DFT results

Calculations on Mn at the Si position in sinoite (Si2N2O) (charge -2, spin 5/2, about C1 symmetry, nucleus: N with 2 Si at 1.64 Å and 1 Mn at 2.02 Å, 2.02 Å from the atom with the most spin) with r2SCAN on HSE06 geometries yield a ¹⁴N nuclear quadrupole coupling constant of 1.19 MHz and a spin density integrated over the atom's Voronoi cell of 0.082 electrons.
Calculations on Sr at the Al position in w-AlN (charge +2, spin 3/2, about Cs symmetry, nucleus: N with 4 Al at 1.85 to 1.91 Å, 2.78 Å from the atom with the most spin, mean of 2 alike) with r2SCAN on HSE06 geometries (remark: the ground state is unsure; the sign means little, as η is near 1) yield a ¹⁴N nuclear quadrupole coupling constant of 0.12 MHz.
Calculations on Ca on Ga's site next to Sc on Ga's site in wurtzite GaN in P63mc (charge 0, spin 1/2, about C1 symmetry, nucleus: N with 4 Ga at 1.92 to 1.96 Å, 2.88 Å from the atom with the most spin) with r2SCAN on HSE06 geometries yield a ¹⁴N nuclear quadrupole coupling constant of 0.27 MHz and a spin density integrated over the atom's Voronoi cell of 0.068 electrons.
With r2SCAN on HSE06 geometries, we obtain for a defect pair of C at the B position and Mg at the B position in hexagonal BN (at the measured lattice, charge -1, spin 1/2, about C1 symmetry, nucleus: N with 1 C at 1.41 Å and 2 B at 1.43 to 1.46 Å, 1.41 Å from the atom with the most spin) (remark: this charge is never the stable one) a ¹⁴N nuclear quadrupole coupling constant of 1.88 MHz and a spin density integrated over the atom's Voronoi cell of 0.013 electrons.
Calculations on C on Si's site next to Hf on Si's site in β-Si3N4 in P63/m (charge -1, spin 1/2, about Cs symmetry, nucleus: N with 1 C at 1.46 Å and 2 Si at 1.74 to 1.78 Å, 1.46 Å from the atom with the most spin, mean of 2 alike) with r2SCAN on HSE06 geometries (remark: the sign means little, as η is near 1) yield a ¹⁴N nuclear quadrupole coupling constant of -3.32 MHz.
Calculations on a defect pair of N at the O position and Zn at the Ga position in β-Ga2O3 (charge +3, spin 1/2, on the Ga site with 4 O at a mean 1.84 Å and the O site with 3 Ga at a mean 1.91 Å, about Cs symmetry, nucleus: N with 2 O at 1.36 Å, part of the defect and with the most spin) with r2SCAN on HSE06 geometries yield a ¹⁴N nuclear quadrupole coupling constant of 4.64 MHz and a spin density integrated over the atom's Voronoi cell of 0.639 electrons.
Calculations on a defect pair of N at the O position and P at the Si position in ZrSiO4 in #141 (charge +1, spin 1/2, about Cs symmetry, nucleus: N with 1 P at 1.63 Å and 2 Zr at 2.26 to 2.33 Å, part of the defect and with the most spin) with r2SCAN on HSE06 geometries yield a ¹⁴N nuclear quadrupole coupling constant of 5.23 MHz and a spin density integrated over the atom's Voronoi cell of 0.813 electrons.
Calculations on a defect pair of N at the O position and Sn at the Hf position in monoclinic HfO2 in #14 (charge 0, spin 1/2, on the O site with 3 Hf at a mean 2.08 Å, about C1 symmetry, nucleus: N with 1 Sn at 2.06 Å and 2 Hf at 2.16 to 2.19 Å, part of the defect and with the most spin) with r2SCAN on HSE06 geometries (remark: this charge is never the stable one) yield a ¹⁴N nuclear quadrupole coupling constant of 5.56 MHz and a spin density integrated over the atom's Voronoi cell of 0.869 electrons.